When KTlO [F-43m] is calculated with r2SCAN+rVV10, the formation energy is -1.00 eV per atom.
We ran DFT (r2SCAN) on AgAu3Bi2 [R-3m] and found that its formation energy is 0.02 eV per atom.
We ran DFT (r2SCAN) on Pd3Be [Pnma] and found that its formation energy is -0.36 eV per atom.
When Li4Sr3Sb4 [Immm] is calculated with r2SCAN+rVV10, the formation energy is -1.04 eV per atom.
We ran DFT (r2SCAN) on BaLa3O2 [R-3m] and found that its formation energy is -1.83 eV per atom.
We ran r2SCAN+rVV10 on Nd3HfAs5 [P6_3/mcm] and found that its formation energy is -1.39 eV per atom.
When Mg2RhPt [Fm-3m] is calculated with DFT (PBEsol), the formation energy is -0.64 eV per atom.
We ran DFT (r2SCAN) on CaTi5Pd2 [P4/mmm] and found that its formation energy is -0.29 eV per atom.
We ran DFT (PBE) on MnPdAs [F-43m] and found that its formation energy is -0.17 eV per atom.
When BaAc2O4 [I-42d] is calculated with DFT (r2SCAN), the formation energy is -3.28 eV per atom.
When Ba2TaN3 [C2/c] is calculated with DFT (r2SCAN), the formation energy is -1.32 eV per atom.
We ran DFT (r2SCAN) on Li2Tl2SiS4 [C222] and found that its formation energy is -0.95 eV per atom.
We ran r2SCAN+rVV10 on CuScO3 [P6_3/mmc] and found that its formation energy is -2.13 eV per atom.
When SrAsH [R3m] is calculated with DFT (r2SCAN), the formation energy is -0.88 eV per atom.
We ran DFT (PBE) on LaNiAs [P-6m2] and found that its formation energy is -1.06 eV per atom.
We ran DFT (r2SCAN) on Rh2TlP2 [I4/mmm] and found that its formation energy is -0.55 eV per atom.